According to PBEsol, NbCoPtAl (space group F222) has a magnetic moment per atom of 0.25 μB/atom.